rev-vdW-DF2 gives O diffusion in bulk Mo (remark: the same calculation in r2SCAN missed its lab check; the path in the bulk is nearly flat, and its top is unsure) a migration barrier of the interstitial O of 0.07 eV. DFT (r2SCAN) gives O diffusion along the coincidence interface of Cu(111) with N-terminated wurtzite AlN(000-1) (matched at 13:9 surface cells, rotated by 13.9°, AlN strained by -2.2% and -2.2%) (remark: this method missed its lab check; an idealized interface; some host atoms leave their sites in the lowest form; the cell's two interfaces act on each other across the thin layer) a migration barrier of the interstitial O (along [-101]) of 0.41 eV and a migration barrier of the interstitial O (along [1-21]) of 0.41 eV. DFT (r2SCAN) predicts that O diffusion in bulk hcp Ti (remark: this method missed its lab check) has a migration barrier of the interstitial O of 2.26 eV. DFT-PBEsol gives diffusion of oxygen atoms along the Σ9 coincidence-site-lattice symmetric tilt boundary (114)[1-10] in fcc iridium (remark: the same calculation in r2SCAN missed its lab check) a migration barrier of the interstitial O (along [1-10]) of 0.39 eV and a migration barrier of the interstitial O (along [22-1]) of 2.59 eV. DFT (r2SCAN) gives O diffusion along the W(110)/N-terminated TiN(111) coincidence interface (14:13 heterointerface supercell, azimuthal angle 0.8°, misfit strain of 0.8% and -2.2% accommodated in TiN) (remark: this method missed its lab check; an idealized interface) a migration barrier of the interstitial O (along [-111]) of 1.73 eV and a migration barrier of the interstitial O (along [1-12]) of 1.73 eV.